Simulation summary

tetragonal CdTlCl in P4/nmm, tetragonal
functional: DFT-LDA
volume: 26.6 Å³/atom

orthorhombic InAl₂PAs₂ in Imm2, orthorhombic
functional: HSE06 hybrid DFT
theoretical band gap: 2.21 eV

Y2VFeO2Se4 in C2/m
functional: DFT (PBEsol)
mean distance from V to its 2 nearest neighbours: 1.919 Å
mean distance from Fe to its 2 nearest neighbours: 2.381 Å

tetragonal CaAlSb in I4/mmm, tetragonal
functional: PET-OMAD-S (machine-learned potential)
bulk modulus: 46 GPa

Tl2VF6 in Fm-3m, +1.6% uniaxial strain along [111], other dimensions held
functional: optB88-vdW
spin polarisation near the Fermi level: 100 %
largest spin moment on one atom: 0.953 μB

rhombohedral Ga₄AlN₂As₃ in R3m, rhombohedral
functional: r2SCAN meta-GGA
formation energy: -0.25 eV/atom

hexagonal ZrAuGa in P6₃mc, hexagonal
functional: SCAN+rVV10
density of states within about 0.2 eV of the Fermi level: 0.270 states/eV per atom
energy relative to the F-43m structure: -30.76 meV/atom

trigonal ordered HgSe₀.₅Te₀.₅ in P3m1, trigonal, +2.25% uniaxial strain along [1-100], other dimensions held
functional: PET-OMAD-S (machine-learned potential)
lowest optical phonon at the zone centre (negative if imaginary): 15.02 cm⁻¹